SiSnTi$_{2}$ (Pmmm, no. 47) | GGA-PBEsol | mass density 6.054 g/cm³ | mean nearest-neighbour (NN) spacing 2.738 Å | a 3.784 Å | b 3.957 Å | cell length c 4.443 Å | mean distance d$_{avg}$ of the 12 nearest atoms from the Sn site 2.877 Å
Cs$_{2}$H$_{6}$Pt (Fm$\bar{3}$m, no. 225) | GW (G₀W₀@PBE) | theoretical E$_{g}$^dir 6.138 eV
Cu$_{3}$ScSe$_{3}$ (R$\bar{3}$, no. 148), biaxially strained by -1.5% in the (0001) plane | vdW-DF-cx | E$_{strained}$ − E$_{unstrained}$ 3.126 meV atom⁻¹ | mean in-plane normal stress in the tension-positive convention -1.878 GPa
hexagonal cadmium selenide, +3% axial strain in the [0001] direction | GGA-PBEsol (remark: without LO-TO splitting) | highest Γ-point phonon frequency 177 cm-1
Al$_{2}$BN$_{3}$, freestanding sheet, biaxial strain ε$_{∥}$ = -2% | PBE+D3 | lowest zone-center optical phonon frequency (negative if imaginary) 110.2 cm-1
AgF$_{4}$Sb (R$\bar{3}$m, no. 166) | GGA-PBE (remark: doubtful) | harmonic mean of the directional hole effective masses 4.834 m_e
In2AlGaSSe3 (P3m1), +1.6% uniaxial strain along [1-100] | PBE+D3(BJ) | theoretical E$_{g}$^dir 0.529 eV
O$_{6}$Si$_{2}$Zr (C222, no. 21), -2% axial strain in the [100] direction | GGA-PBE | largest O–ligand distance in the first coordination shell 1.632 Å | average lateral strain 0.690 %
ZnSiN2 (P-6m2) | PBE+D3(BJ) | lowest zone-center optical phonon frequency (negative if imaginary) -224.0 cm-1
NiAg (P-6m2) | LDA | density of states at the Fermi level 0.883 states/eV per atom | Fermi-surface average of v$_{F}$ 3.455 10⁵ m/s | isotropic shear modulus μ (Hill approximation) 59.31 GPa | aggregate Young's modulus Y (VRH) 160.4 GPa | second-order elastic constant C$_{11}$ 278.7 GPa | second-order elastic constant C$_{12}$ 156.7 GPa
germanium phosphide (GeP), freestanding sheet, biaxial strain ε$_{∥}$ = +0.5% | r²SCAN | conduction band minimum below the vacuum level 3.99 eV
As$_{2}$Ga$_{2}$InN (P3m1, no. 156) | PET-OMat-S (machine-learned potential) | lowest zone-center optical phonon frequency (negative if imaginary) 37.05 cm-1
cubic perovskite barium titanium oxide, -1.5% axial strain in the [111] direction | PET-OMAD-S (machine-learned potential) | E$_{strained}$ − E$_{unstrained}$ 2.676 meV atom⁻¹ | uniaxial normal stress (compression negative) -4.615 GPa
GeF2 (Pnma), -1.5% biaxial strain in the (001) plane | LDA | effective mass of electrons 1.00 m_e
SiSn (P3m1), -1% biaxial strain in the (0001) plane | GGA-PBEsol (remark: doubtful: the gap is so narrow that the bands may be inverted) | effective mass of electrons 0.17 m_e
AgSbO3 (Pm-3m) | GGA-PBEsol | mass density 7.536 g/cm³ | mean nearest-neighbour (NN) spacing 2.133 Å | a 3.940 Å | mean distance d$_{avg}$ of the 6 nearest atoms from the Sb site 1.970 Å
NbS$_{8}$W$_{3}$, freestanding sheet, uniaxially strained by -1.2% along a shortest lattice vector | r²SCAN | electron work function 5.86 eV
InN$_{8}$Sc$_{6}$Y (C2/m, no. 12), biaxially strained by +3% in the (001) plane | PET-OMAD-S (machine-learned potential) | E$_{strained}$ − E$_{unstrained}$ 25.00 meV atom⁻¹ | mean in-plane normal stress in the tension-positive convention 10.69 GPa
AlO$_{4}$Ti$_{2}$ (Fd$\bar{3}$m, no. 227) | PET-OMat-S (machine-learned potential) | cell volume per atom 10.4 A^3/atom
Ca$_{2}$O$_{6}$SnTi (I4/m, no. 87) | GGA-PBEsol | theoretical band gap 3.20 eV
SSeZn$_{2}$ (P3m1, no. 156) | GGA-PBEsol | cell volume per atom 20.8 A^3/atom
CHfNNb (P4/mmm, no. 123) | rev-vdW-DF2 | K$_{0}$ 292 GPa
WZrSeTe3 (P3m1) | rev-vdW-DF2 | density of states within about 0.2 eV of the Fermi energy 0.337 states/eV per atom
Br$_{3}$Cl$_{3}$Rb$_{2}$Te (R3m, no. 160), +4.5% axial strain in the [11$\bar{2}$0] direction | LAK (remark: doubtful) | effective mass of electrons 0.49 m_e
Ba2CuS3 (P-6), at 3 GPa | GGA-PBE | a 7.125 Å | cell length c 4.444 Å | mass density 3.692 g/cm³ | mean nearest-neighbour (NN) spacing 2.451 Å | min. Ba–1NN distance 2.929 Å | largest Ba–ligand distance in the first coordination shell 3.077 Å
PbTe$_{2}$Zn (P$\bar{4}$m2, no. 115) | GGA-PBEsol (remark: doubtful: the cell is unstable against strain in DFT) | second-order elastic constant C$_{11}$ 46.81 GPa | second-order elastic constant C$_{12}$ 21.23 GPa | second-order elastic constant C$_{13}$ 34.49 GPa | second-order elastic constant C$_{33}$ 62.65 GPa | second-order elastic constant C$_{44}$ -19.28 GPa
alpha-mercurous molybdate, +0.8% axial strain in the [001] direction | r2SCAN+rVV10 | harmonic mean of the directional hole effective masses 0.562 m_e | E$_{strained}$ − E$_{unstrained}$ 0.168 meV atom⁻¹ | uniaxial normal stress (compression negative) 0.522 GPa
Co$_{2}$Ni$_{3}$Si$_{10}$ (R$\bar{3}$m, no. 166) | GGA-PBEsol | ΔE$_{f}$ -0.54 eV atom⁻¹
NiPt$_{2}$Si$_{4}$Zr (Pm, no. 6) | GGA-PBE | density of states within about 0.2 eV of the Fermi energy 0.550 states/eV per atom
V3MoO6 (R3), on the lattice of Nb3MoO6 | r²SCAN (remark: doubtful) | density of states within about 0.2 eV of the Fermi energy 0.446 states/eV per atom | spin polarization P close to the Fermi level 85.13 % | maximum local spin moment 2.001 Bohr magnetons
α-titanium nitride bromide (Pmmn, no. 59), -4.5% axial strain along [001] at fixed cross-section | vdW-DF-C09 (remark: without LO-TO splitting) | highest Γ-point phonon frequency 661 cm-1
Mo$_{5}$W$_{3}$ (C2, no. 5), biaxially strained by +1.2% in the (001) plane | r²SCAN (remark: doubtful) | E$_{strained}$ − E$_{unstrained}$ 6.588 meV atom⁻¹